Computed values

N vacancy near the SiO2/Si3N4 interface, site in the amorphous Si3N4 film, 5.8 Å off interface 1, CN = 3 (Si) | DFT (r2SCAN) (remark: one site in one model; shallow levels aren't counted; includes a wider rearrangement of the stack; probably a metastable form) | thermodynamically stable charge state with EF at the valence band maximum of amorphous Si3N4 1 e | charge state of lowest formation energy at the conduction band minimum of amorphous Si3N4 -3 e